- fluorinated α-Al2O3(0001), with 10.2 F per nm², reaction Al(NMe2)* + F* + Ga(NMe2)3(g) → Al(NMe2)2* + GaF(NMe2)2(g) at a top Al atom (originally bonded to 3 F and 3 O), in a rebuilt form of the surface, 1.37 nm² cell: rev-vdW-DF2//r2SCAN+rVV10 (remark: not checked against measurements; the starting site has a lower form; the surface has many rebuilt forms, and lower ones may exist) ΔE$_{rxn}$ for the ligand-uptake step -0.18 eV